Formula & Space group & Case & Method & Calculated band gap [eV] \\
\hline
YFe2GeP & I4mm, no. 107 & - & HSE06 & 0.00 \\
Ti3Ni2Si4 & C2/m, no. 12 & (001) slab, 20.4-Å-thick slab & HSE06 & 0.00 \\
Zr2MoGe2 & P4/mbm & (101) surface, 9.9 Å film & HSE06 & 0.00 \\
SrPt2CuGa & I-4m2 & (100) surface, 6.3 Å film & HSE06 & 0.00 \\
WNi2 & P6/mmm, no. 191 & (10-10) slab, 10.5-Å-thick slab & HSE06 & 0.00 \\
Sc2Zn2Sn & P4/mbm, no. 127 & (100) slab, 13.6-Å-thick slab & v2-sregTM & 0.00 \\
Co3PtNi2 & - & (001) film, ~10 Å thick & PBEsol+DMFT & 0.00 \\
CsMnVCl6 & P312, no. 149 & (11-20) slab, 12.6-Å-thick slab & r²SCAN+rVV10 & 0.65 \\
ordered Hf0.5Ti0.5Ag & P4mm, no. 99 & - & optB86b-vdW & 0.00 \\
IrRh3 & Pm-3m, no. 221 & (111) slab, 10.9-Å-thick slab & HSE06 & 0.00 \\
BaSr2CaSb2O & I4mm, no. 107 & (100) slab, 4.9-Å-thick slab & LDA & 1.43 \\
WMoS3Se & Cm, no. 8 & - & HSE06+D3(BJ) & 1.35 \\